When the reaction B(CH3)3(g) → B(CH3)2* + CH3* (dissociative adsorption) at two neighbouring rebonded atoms at a step's foot (bare Si and bare Si) on otherwise H-passivated Si(001)-2×1 surface with rebonded SB steps (4.73 nm² slab cell) is calculated with r²SCAN+rVV10, the ZPE shift of the forward reaction barrier, from the adsorbed state is 0.02 eV, the ZPE correction to the transition state energy, referenced to the separated reactants is 0.03 eV, the ZPE correction to the adsorption energy of the unreacted adsorbed state is 0.01 eV and the ZPE contribution to the overall reaction energy, from the separated reactants to the product is 0.04 eV.